The initial uptake of bis(ethylcyclopentadienyl)ruthenium after the inhibitor acetic acid (100 Pa; a full layer wherever it stays) on bare W(110) versus methylated amorphous SiO2 (a model of SiOCH), with 2.8 Si-CH3 and 1.4 OH per nm² (precursor at 10 Pa) was studied in transition-state theory on optB88-vdW//r2SCAN+rVV10 (no better than guessing on published processes) (remark: r2SCAN+rVV10 missed its lab check on sticking probabilities; first steps on ideal surfaces, not a film's selectivity; one patch of a glass that a learned potential made; the slab may have a lower form; this approach missed its lab check on selectivity; uptake on W(110) is rough), where its log10 of the uptake rate on W(110) over that on SiOCH (150 °C) equals -15.7, its log10 of the uptake rate on W(110) over that on SiOCH (250 °C) equals -13.8 and its log10 of the uptake rate on W(110) over that on SiOCH (350 °C) equals -12.5.